At the HSE06 on r2SCAN+rVV10 geometries level, polar orthorhombic (Pca21) ZrO2 with Lu on 6.25% of the cation sites and compensating vacancies on 1.56% of the O sites ((111) film at -2% biaxial strain, one quasi-random Zr30Lu2O63 cell, lowest unconstrained path found for polarization reversal in 32 formula units) (remark: not checked against measurements; its saddle is one of uniform reversal) shows an energy barrier for polarization reversal of 19.8 meV per formula unit.
At the optB88-vdW on rev-vdW-DF2 geometries level, an ordered monolayer of the carboxylic acid C3H6O2 (R-COOH → RCOO* + H*, R = ethyl, H* on a surface anion) on uncoated rutile-phase TiO2(110) (2-molecule cell, 5.23 molecules/nm²) (remark: not checked against measurements; sensitive to the slab's thickness; not every molecule is bonded to the surface; protons moved, so the layer isn't quite the equation's product) shows a reaction energy per molecule relative to the uncoated surface and gas-phase molecules (negative = favorable) of -1.63 eV.
According to RPBE ΔSCF on r2SCAN+rVV10 geometries, a Cl atom (in Cl3Si; bonded to Si, and to Ru of the surface; one of 2 alike) of the adsorbed product of the step SiCl4 → SiCl3* + Cl* on bare Ru(0001) slab (surface coverage 0.99 nm⁻²) (remark: not checked against measurements; the product may have lower forms) has a BE(Cl 2p3/2) + Φ(adsorbate-free surface) − BE(Cl 2p3/2, Cl bonded to Si in SiCl4 gas) of -2.55 eV.
According to PBEsol, the band of the Ga-O stretch of O bonded to Ga and Mo (one mode per cell) at the reacting site after the step MoO2Cl2 → MoO2Cl* + Cl* on pristine (010) face of beta-Ga2O3 (computational cell 1.4 nm² in area) (remark: not checked against measurements; other bonds also changed, which the equation doesn't show; the product may have lower forms) has an IR intensity per cell with the field normal to the surface of 4.4 km/mol.
At the LAK on r2SCAN geometries level, an O atom (bonded to 2 In, 1 Ga and 1 Zn at 1.88 to 2.24 Å) in amorphous multicomponent oxide with In, Ga and Zn cations in a mole ratio of 3:2:1 (pristine, quenched model 3) (remark: such values missed their lab check; a learned potential made the glass) shows a ¹⁷O QCC (C_Q) of -2.45 MHz.
According to r2SCAN, the Ga_Al–Hf_Al complex in 2H-aluminum nitride (charge-state-specific ground-state geometry) (remark: its two charges lie on unlike sites or axes; not checked against measurements) has an E(0/1−) - E_VBM of 4.46 eV, a pressure derivative of the (0/-1) level position above the valence-band maximum of 29 meV/GPa and a rate of change with pressure of EC − ET for the (0/-1) level of 13 meV/GPa.
At the r2SCAN on r2SCAN+rVV10 geometries level, reacted AlMe2Cl (split into CH3AlBrCl (with Br from the slab, with no bond to the surface) and CH3 (on Si)) on Br–Si(100)(2×1) with one Si–Br bond per dimer atom (surface coverage 0.85 nm⁻²) (remark: other products may be lower) shows a vacuum-level shift upon adsorption (vs. the adsorbate-free surface) of 0.42 eV.
At the PBEsol level, interstitial chlorine atom at the 1/2⟨111⟩ screw dislocation in tantalum [Im-3m, no. 229] (Burgers vector b = 1/2⟨111⟩, ξ = ⟨111⟩, linear defect density of 1 per 8.5 Å) shows a nearest-neighbor distance of Cl in the bulk of 2.21 Å and a net charge on the chlorine atom from Löwdin population analysis, in the bulk of 0.56 e.
According to BEEF-vdW on rev-vdW-DF2 geometries, an ordered monolayer of the alcohol C8H18O (R-OH → RO* + H*, R = octyl, H* on a surface anion) on bare monoclinic ZrO2(-111) (4.51 molecules per nm², 2 per cell) (remark: this kind of calculation missed its lab check; such changes were mostly too negative; protons moved, so the layer isn't quite the equation's product) has a work function change upon coating (vacuum level shift, no band bending) of -1.45 eV.
According to DD-r2SCAN, Al on Ge's site next to S on Ge's site in diamond-cubic Ge [Fd-3m] (net spin 0 μB at charge +1 and 1 μB at charge 0) (remark: depends on the cell's size) has a ΔQ (+1/0) of 1.28 amu^½ Å and a maximum displacement of any atom between the q = +1 and q = 0 geometries of 0.06 Å.
According to r2SCAN+rVV10, the reaction O-H* + HfCl4 → O-HfCl3* + HCl (first ligand exchange) on hydroxylated m-HfO2(-111) slab carrying 2.3 terminal OH, 2.3 bridging OH and 2.3 H2O per square nanometre (simulation box cross-sectional area: 1.31 nm2) (remark: other bonds change too; the saddle covers only part of the step; the saddle may be that of another motion) has a ZPVE correction to ΔE‡ referenced to the adsorbed reactants of 0.01 eV and a zero-point energy correction to the transition-state energy relative to the separated reactants of 0.03 eV.
At the PBEsol level, the band of the antisymmetric deformation of CH3 bonded to C (6 modes per cell) at the reacting site after the step O-H* + Hf(OEt)4 → O-Hf(OEt)3* + EtOH on α-cristobalite SiO2(101) with 4.9 single silanols per nm² (1.6 nm² cell) (remark: not checked against measurements; the product may have lower forms) shows an IR intensity per cell with the field normal to the surface of 3.7 km/mol.
At the ωB97X-D3(BJ) level, the gas-phase ligand exchange In(CH3)3 + Al(N(CH3)2)3 → In(N(CH3)2)(CH3)2 + Al(N(CH3)2)2(CH3) shows an In-N bond length in the first product (bond formed by the reaction) of 2.02 Å, a BO_Mayer(In–N) of the new bond in product 1 of 0.99, a first product's Hirshfeld charge on indium of 0.60 e, an Al-C bond length in the second product (bond formed by the reaction) of 1.95 Å, a Mayer bond order of the second product's new aluminum–carbon bond of 1.10 and a net charge on Al in the second product from Hirshfeld population analysis of 0.57 e.
According to rev-vdW-DF2//r2SCAN+rVV10, the reaction Ga(CH3)3(g) → Ga(CH3)2* + CH3* (dissociative adsorption) at two atoms of one trimer (bare As and bare As) on clean InAs(111)B-2×2 (1.92 nm² cell) (remark: r2SCAN+rVV10 missed its lab check on barriers) has an activation barrier from the adsorbed state of 1.45 eV, an ETS − E(separated reactants) of 0.92 eV and an overall activation energy, largest rise from any state to a later one of 1.45 eV.
According to HSE06 on r2SCAN+rVV10 geometries, a (001)-oriented anatase TiO2/GeO2 superlattice (period of 5 + 1 cation planes, relaxed to zero stress) (remark: not checked against measurements) has an energy relative to 0.833 anatase TiO2 + 0.167 rutile GeO2 of 60.1 meV per formula unit.
At the CCSD(T)//ωB97X-D3(BJ) level, the gas-phase ion-pair formation e⁻ + MgCp(NHMe) → MgCp⁻ + NHMe⁺ (rearranged) + e⁻ (remark: not checked against measurements) shows a thermochemical reaction threshold ΔE(0 K) of 8.22 eV.
At the r2SCAN level, W substituting for Ru at the coincidence interface of RuAl(110) with O-terminated α-quartz SiO2(0001) (substituting on the most open Ru site, one solute atom per 1.26 nm², matched at 10:6 surface cells, rotated by 0°, SiO2 strained by 1.1% and -1%) (remark: not checked against measurements; an idealized interface, with no sites tried inside the SiO2; the partner has distorted; may not be fully relaxed; the host has moments that may be an artifact; the interface was relaxed in a higher electronic state) shows a ΔE_seg from a substitutional site in bulk RuAl (negative = attractive) of -0.97 eV.
At the binary-encounter-Bethe (BEB) theory on G0W0 levels//ωB97X-D3(BJ) level, gaseous Mg(NHMe)2 (name: bis(methylamido)magnesium) (remark: not checked against measurements) shows an electron-impact ionisation rate coefficient for Maxwellian electrons at kT = 2 eV of 8.3e-16 m³/s, an electron-impact ionisation rate coefficient for Maxwellian electrons at kT = 3 eV of 5e-15 m³/s, an electron-impact ionisation rate coefficient for Maxwellian electrons at kT = 5 eV of 2.6e-14 m³/s and an electron-impact ionisation rate coefficient for Maxwellian electrons at kT = 10 eV of 1.2e-13 m³/s.
At the r2SCAN+rVV10 level, one H2O molecule in GeO2 in non-crystalline form (energetically preferred site in one glass model, centered 1.74 Å from the nearest atom of the unperturbed network, closest approach H–O at 1.75 Å, guest at rest) (remark: a learned potential made the glass) shows a guest harm. vib. freq. (highest, glass fixed) of 3710 cm-1, a 2nd highest harmonic normal-mode frequency of the gas species with the glass network fixed of 3300 cm-1, a 3rd largest harmonic wavenumber of the guest species with the host immobilized of 1590 cm-1, a 4th highest harmonic frequency from the guest-only partial Hessian of 810 cm-1, a 5th highest harmonic frequency from the guest-only partial Hessian of 630 cm-1 and a 6th highest harmonic frequency from the guest-only partial Hessian of 440 cm-1.
At the r2SCAN level, the N_O–P_Si complex in zircon (ZrSiO4) (charge 0, atom: N with 1 P at 1.56 Å and 2 Zr at 2.12 to 2.23 Å, part of the defect) shows a net Bader charge on N in the ground state of -1.90 e.
According to LC-ωPBE-D3(BJ)/SMD//B3LYP-D4, the oxidative attack of aqueous H2O2, together with HF, on the Ge–Si bond of the SiGe model cluster Ge(SiH3)3-SiH3 (1 mol dm⁻³ preassociated etchant, 3 further water molecules treated explicitly, oxidation in more than one elementary step) (remark: this method missed its lab check; the change with temperature is unreliable; ωB97M-V's barriers for Ge and SiGe are far above those from measured etch rates) has a log10 of the pseudo-first-order Eyring rate constant per bond in s⁻¹ at 80 °C and 1 mol/L preassociated etchant of -8.6.
According to RPBE on rescaled r2SCAN geometries, a free-standing (001) nanofilm (thickness 5.38 nm) of zirconium trialuminide [I4/mmm, no. 139] (D0₂₃, 37 atomic layers, symmetric Al termination, cleaved 2.14 Å above the next Al–Zr plane) (remark: this method missed its lab check on elements' work functions) has a Φ of 4.11 eV.
At the BEEF-vdW on rev-vdW-DF2 geometries level, an ordered monolayer of the carboxylic acid C7H5F9O2 (R-COOH → RCOO* + ½ H2, R = 1H,1H,2H,2H-perfluorohexyl) on adsorbate-free Rh(111) surface (1-molecule cell, 2.3 molecules/nm²) (remark: not checked against measurements) shows a reaction energy per molecule relative to the uncoated surface and gas-phase molecules (negative = favorable) of -0.97 eV and a WF of the uncoated surface of 5.36 eV.
According to r2SCAN, Be/Si co-doped zinc-blende GaN (8.33% Be and 8.33% Si, as fractions of cation sites) (zero stress, one Ga40Be4Si4N48 special quasirandom structure (SQS)) (remark: not checked against measurements) has a cell parameter a of 4.429 Å.